Calculations on the gas-phase ligand exchange Al(CH3)2Cl + Al(N(CH3)2)3 → Al(N(CH3)2)(CH3)2 + Al(N(CH3)2)2Cl with ωB97X-D3(BJ) yield a reaction entropy at 298 K and 1 bar of 6.0 J/(mol K) and a zero-point contribution to the reaction enthalpy of 1.6 kJ/mol.
Calculations on the gas-phase formation of WH2(O)F2 and SiH3F from WH(O)F3 and SiH4 via ligand exchange with ωB97X-D3(BJ) yield a reaction entropy at 298 K and 1 bar of 18.0 J/(mol K) and a zero-point contribution to the reaction enthalpy of 3.9 kJ/mol.
With ωB97X-D3(BJ), we obtain for the gas-phase formation of ScHCl2 and GeH3Cl from ScCl3 and GeH4 via ligand exchange a reaction entropy at 298 K and 1 bar of 25.7 J/(mol K) and a zero-point contribution to the reaction enthalpy of -3.6 kJ/mol.
Calculations on the gas-phase ligand exchange ZrCl4 + BBr3 → ZrBrCl3 + BBr2Cl with ωB97X-D3(BJ) yield a reaction entropy at 298 K and 1 bar of 18.3 J/(mol K) and a zero-point contribution to the reaction enthalpy of 0.6 kJ/mol.
With ωB97X-D3(BJ), we obtain for the gas-phase protolysis WH(NH2)Cp2 + NH3 → W(NH2)2Cp2 + H2 a reaction entropy at 298 K and 1 bar of -44.4 J/(mol K) and a zero-point contribution to the reaction enthalpy of -15.1 kJ/mol.
With ωB97X-D3(BJ), we obtain for the gas-phase protolysis InHF2 + H2 → InH2F + HF a reaction entropy at 298 K and 1 bar of 16.7 J/(mol K) and a zero-point contribution to the reaction enthalpy of 8.6 kJ/mol.